Q: What does MACE-MPA-0 (machine-learned potential) give for tetragonal intermetallic FeCoNi2 [P4/mmm, no. 123] (under biaxial strain of -2% in the (001) plane)?
A: The average volume per atom is 11.0 A^3/atom.

Task: estimate the GGA-PBEsol result for orthorhombic Ga2AlAs3 (gallium aluminum arsenide) [C222, no. 21].
Answer: average volume per atom 22.7 A^3/atom

Q: What does SCAN give for cubic intermetallic HfNbMo2 [Fm-3m, no. 225]?
A: The average volume per atom is 17.1 A^3/atom.

Task: estimate the HSE result for hexagonal YHfN (yttrium hafnium nitride) [P-6m2, no. 187].
Answer: average volume per atom 17.6 A^3/atom

Task: estimate the BEEF-vdW result for cubic Y3SiC [Pm-3m, no. 221].
Answer: average volume per atom 22.0 A^3/atom

Q: What does r²SCAN+D4 give for Hg2Be3S5 [R3m]?
A: The average volume per atom is 18.3 A^3/atom.

Q: What does GGA-PBEsol give for orthorhombic Mg2GaGe (magnesium gallium germanide) [Amm2, no. 38]?
A: The average volume per atom is 19.6 A^3/atom.

Task: estimate the GAM result for Cd2HgZnTe4 [P-4m2].
Answer: average volume per atom 36.9 A^3/atom

Q: What does r²SCAN give for monoclinic Na2ZrO3 (sodium zirconate) [C2/c, no. 15]?
A: The average volume per atom is 14.9 A^3/atom.

Q: What does r²SCAN give for hexagonal SrIrAs (strontium iridium arsenide) [P63/mmc, no. 194]?
A: The average volume per atom is 23.2 A^3/atom.

Q: What does r²SCAN+D3(BJ) give for monoclinic ordered ZrS0.5Te1.5 [Cm, no. 8]?
A: The average volume per atom is 29.3 A^3/atom.

Q: What does PET-OMAD-S (machine-learned potential) give for tetragonal ordered Si0.1Ge0.9 [I-4m2, no. 119]?
A: The average volume per atom is 22.5 A^3/atom.